{"compound": "low-density amorphous InGaZnO4 (5.53 g/cm³)", "system": "O atom (neighbours Ga at 1.84 Å (which has 4 O), Ga at 1.86 Å (3 O), In at 2.30 Å (6 O); 2.48 Å from the defect) at an O vacancy (charge +1; the missing O was bonded to 2 Ga and 3 Zn; nearest metals Ga at 1.6 Å, Zn at 2.3 Å, Zn at 2.4 Å, Ga at 2.4 Å and Zn at 2.4 Å)", "method": "HSE06 on r2SCAN geometries", "remark": "a learned potential made the glass; this form is never the stable one in HSE06", "net s spin on the atom (in its PAW sphere) [electrons]": 0.007, "net p spin on the atom (in its PAW sphere) [electrons]": 0.059}
{"compound": "non-crystalline In-Ga oxide of metal composition In:Ga = 1:5", "system": "Ga atom (neighbours O at 1.88, 1.92, 1.93, 1.96 and 2.04 Å; nearest metal Ga at 2.87 Å; 5.18 Å from the defect) at interstitial H (charge 0; as a hydroxyl; nearest metals Ga at 2.1 Å, Ga at 2.4 Å, In at 2.7 Å, Ga at 2.7 Å and Ga at 3.3 Å)", "method": "HSE06 on r2SCAN geometries", "remark": "a learned potential made the glass; this form is never the stable one in HSE06", "net s spin on the atom (in its PAW sphere) [electrons]": 0.004, "net p spin on the atom (in its PAW sphere) [electrons]": 0.004, "net d spin on the atom (in its PAW sphere) [electrons]": 0.001}
{"compound": "amorphous InGaZnO_x (In/Ga/Zn molar ratio 3/2/1)", "system": "In atom (neighbours O at 2.08, 2.15, 2.21, 2.21 and 2.26 Å; nearest metal Zn at 3.33 Å; 5.16 Å from the defect) at an O vacancy (charge +1; the missing O was bonded to 2 In, 1 Ga and 1 Zn; nearest metals Ga at 2.0 Å, Zn at 2.5 Å, In at 2.7 Å, In at 3.1 Å and In at 3.6 Å)", "method": "LAK on r2SCAN geometries", "remark": "a learned potential made the glass; it may ionize in a larger cell; this form is never the stable one in HSE06", "net s spin on the atom (in its PAW sphere) [electrons]": 0.011, "net p spin on the atom (in its PAW sphere) [electrons]": 0.005, "net d spin on the atom (in its PAW sphere) [electrons]": 0.001}
{"compound": "amorphous InGaZnO_x (In/Ga/Zn molar ratio 1/3/2)", "system": "In atom (neighbours O at 2.00, 2.05, 2.06 and 2.07 Å; nearest metal Zn at 2.79 Å; 4.63 Å from the defect) at an O vacancy (charge +1; the missing O was bonded to 2 In and 2 Zn; nearest metals In at 2.0 Å, Zn at 2.1 Å, Zn at 2.3 Å, In at 2.8 Å and Zn at 3.2 Å)", "method": "r²SCAN", "remark": "a learned potential made the glass; this form is never the stable one in HSE06", "net s spin on the atom (in its PAW sphere) [electrons]": 0.002, "net p spin on the atom (in its PAW sphere) [electrons]": 0.001, "net d spin on the atom (in its PAW sphere) [electrons]": 0.000}